DFT results

When hexagonal zinc metatitanate is calculated with NEVPT2, the energy of Ni²⁺'s ³T2 band is 0.98 eV, the energy of Ni²⁺'s ³T1(F) band is 1.66 eV and the energy of Ni²⁺'s ³T1(P) band is 3.27 eV.
We ran NEVPT2 on rhombohedral magnesium sulfate (R-3c, rhombohedral) and found that its energy of Ni²⁺'s ³T2 band is 0.88 eV, its energy of Ni²⁺'s ³T1(F) band is 1.51 eV and its energy of Ni²⁺'s ³T1(P) band is 3.17 eV.
We ran NEVPT2 on cubic Cs2Mg2S3O12 (P2_13, cubic) and found that its energy of Ni²⁺'s ³T2 band is 0.75 eV, its energy of Ni²⁺'s ³T1(F) band is 1.29 eV and its energy of Ni²⁺'s ³T1(P) band is 3.01 eV.